Q: What does HSE06 give for LaLuCo2Si2 (Imma) (+2.4% uniaxial strain along [100], other dimensions held) (remark: doubtful)?
A: The calculated bandgap energy is 0.3 eV.

Q: What does HSE06 give for Cd₃Be₂S₄Te (R3m, rhombohedral)?
A: The calculated bandgap energy is 1.9 eV.

Task: estimate the DD-RSH-CAM+SOC result for Y2BiSbS6 (Pm).
Answer: calculated bandgap energy 1.4 eV

Task: estimate the optB88-vdW result for Hf₂Ta₂CN₃ (P4mm, tetragonal).
Answer: calculated bandgap energy 0.0 eV